| compound | space group | case | theory | remark | result |
|---|---|---|---|---|---|
| Bi2CaLi2Na2 (11-20) surface | R-3m, no. 166 | 9.9 Å film | hybrid DFT (HSE06) | - | mean distance to the nearest neighbour 2.980 Å; distance between the film's outermost nuclei 7.876 Å; shortest distance between two atoms 2.797 Å |
| CoPt5 | P-62m, no. 189 | - | hybrid DFT (HSE06) | doubtful: it includes the strain energy of another functional's geometry | energy of formation -0.12 eV/atom |